First-principles data

Crystal	System	Method	Remark	Ground-state-site segregation energy from an interstitial site in bulk CoSi (negative if energetically favourable) [eV]
interstitial O at the coincidence interface of B20 CoSi(001) with TiN(001)	one solute atom per 0.77 nm², matched at 4:9 surface cells, rotated by 0°, TiN strained by -2.4% and -2.4%	DFT-PBEsol	not checked against measurements; an idealized interface, with no sites tried inside the TiN; the interface was relaxed in a higher electronic state	-3.59